tetragonal Cd$_2$TeS in P$\bar{4}$m2 by r2SCAN+rVV10 → electron density-of-states effective mass 0.12 m_e, DOS effective mass m$_d$* for holes 1.48 m_e, smallest vertical gap to the next band up among states near the conduction band edge 2.34 eV, lightest principal electron mass 0.12 m_e, electron effective mass in the heaviest direction 0.13 m_e, splitting between the spin-up and spin-down conduction band minima 0.00 eV
ScTe5 in P-1, (1-10) surface by r2SCAN meta-GGA → surface energy 0.1 J/m^2
cubic Dy$_4$AsS$_3$ in Pm$\bar{3}$m by r2SCAN meta-GGA (remark: 4f moments left out) → net magnetic moment μ 0.0 μB/atom
ThHf2N4 in Pnma by HSE06 hybrid DFT → volume per atom 13 Å3/atom
tetragonal TmCuIn$_2$ in I4/mmm by r2SCAN meta-GGA → crystallographic density D$_x$ 9.28 g/cm3, E$_{compound}$ − E$_{competing}$ phases 13 meV atom⁻¹, density of states at the Fermi energy 0.26 per eV per atom
orthorhombic CdGeAsP in I2$_1$2$_1$2$_1$ by r2SCAN+rVV10 → bulk modulus B 70 GPa
triclinic K$_2$Ta$_3$Cl$_9$ in P$\bar{1}$, non-spin-polarized by r2SCAN meta-GGA → crystallographic density D$_x$ 4.29 g/cm3, cohesive energy of the solid 4.41 eV/atom
hexagonal Hf$_2$Al$_3$C$_4$ in P6$_3$/mmc by r2SCAN meta-GGA → volume per atom 12 Å3/atom
chalcopyrite CuAlS$_2$(211) surface by r2SCAN+rVV10 → surface energy 0.9 J/m^2
trigonal MgZnO$_2$ in P3m1 by Slack's formula on r2SCAN's elastic constants → lattice thermal conductivity estimated with the Slack equation at 300 K 7.0 W/(m K)
monoclinic YScO$_2$(O$_2$) in Cm by r2SCAN meta-GGA → net magnetic moment μ 0.0 μB/atom
tetragonal LaFeRhSi$_2$ in I$\bar{4}$m2 by r2SCAN meta-GGA → E$_f$ -0.8 eV/atom
tetragonal Ag$_3$SiS$_4$ in I$\bar{4}$2m by r2SCAN meta-GGA → r2SCAN resistivity of a square wire of width 8 nm at 300 K 204.9 μΩ·cm
monoclinic Au(NO$_2$)(NO$_3$)$_4$ in P2$_1$/c by r2SCANh → theoretical VBM–CBM gap 3.4 eV
orthorhombic Ca$_2$La$_2$O$_5$ in Cmce by HSE06 hybrid DFT → theoretical smallest direct band-gap energy E$_g$,dir 4.98 eV, crystallographic density D$_x$ 5.48 g/cm3, E$_{compound}$ − E$_{competing}$ phases 159 meV atom⁻¹
tetragonal Ta$_2$Cr(105) surface in I4/mmm by r2SCAN+rVV10 → surface energy 3.1 J/m^2
rhombohedral TlPb in R$\bar{3}$m by Eliashberg theory (on r2SCAN's linear response, with PBEsol's spin-orbit correction) → clean-limit coherence length (r2SCAN, with any SOC correction) 92 nm, twice the first moment of the Eliashberg function α²F(ω) 33.6 meV², logarithmic moment ω$_{log}$ of the Eliashberg spectral function at the r2SCAN level, after any spin-orbit correction 3.9 meV
Mn3(BO3)2 in Pnnm, (011) surface by r2SCAN+U → surface energy 0.6 J/m^2
pyrochlore Y2Hf2O7 in Fd-3m by PBE0 → volume per atom 13 Å3/atom
tetragonal Cd$_5$TeS$_4$ in I$\bar{4}$m2 by r2SCAN's bands fitted to HSE06's (with spin-orbit coupling) → HSE06+SOC band gap of the bands used 1.21 eV
triclinic Mg$_3$Fe$_4$V$_6$O$_{24}$ in P1 by r2SCAN+U → theoretical VBM–CBM gap 2.5 eV
HfBaSi3O9 (10-11) in P-6c2, hexagonal by r2SCAN meta-GGA → surface energy 1.6 J/m^2
Hf2ZrO in Cc, (110) surface by r2SCAN meta-GGA → surface energy 2.1 J/m^2
hexagonal La$_5$Sn$_3$ in P6$_3$/mcm by r2SCAN+rVV10 → largest local moment 0.32 μ_B, saturation magnetization 0.12 T, abs((N_↑ − N_↓)/(N_↑ + N_↓)) at E$_F$ 59 %, energy change from FM to the most stable non-FM ordering 22 meV per magnetic atom
rhombohedral Mg$_4$VO$_5$ in R$\bar{3}$m by r2SCAN+U → theoretical VBM–CBM gap 2.5 eV
orthorhombic YGaS$_3$ in Cmc2$_1$ by r2SCAN+rVV10 → theoretical smallest direct band-gap energy E$_g$,dir 2.18 eV
monoclinic Ti$_3$VMo(100) surface in P2$_1$/m by r2SCAN meta-GGA → surface energy 2.0 J/m^2
triclinic Gd$_2$Mo$_4$O$_{15}$ in P$\bar{1}$ by r2SCAN meta-GGA → crystallographic density D$_x$ 4.88 g/cm3, E$_{compound}$ − E$_{competing}$ phases 0 meV atom⁻¹, cohesive energy of the solid 6.07 eV/atom
TbCu4Al8 in I4/mmm by r2SCAN meta-GGA → electrical resistivity due to phonon scattering at 300 K in the direction of highest conductivity (r²SCAN plus any spin-orbit coupling correction) 12.68 μΩ·cm
cubic FeIr$_7$ in Fm$\bar{3}$m by r2SCAN meta-GGA → crystallographic density D$_x$ 20.73 g/cm3, E$_{compound}$ − E$_{competing}$ phases -18 meV atom⁻¹, cohesive energy of the solid 6.89 eV/atom, density of states at the Fermi energy 0.73 per eV per atom
NdBi2O4Cl in P4/mmm, carriers: electrons by HSE06 hybrid DFT (remark: without spin-orbit coupling) → effective mass m* of electrons along the axis of smallest mass from the HSE06 hybrid functional 0.25 m_e, HSE06 electron effective mass along the heaviest direction 0.53 m_e, assured HSE06 electron DOS effective mass 0.31 m_e, HSE06 Fermi surface complexity factor for electrons 1.1, assured HSE06 conduction-band complexity factor 1.1, HSE06 minimum direct CB1–CB2 splitting near the CBM 2.31 eV
orthorhombic Lu$_2$ZrO$_5$ in Cmcm by r2SCAN meta-GGA → E$_f$ -3.8 eV/atom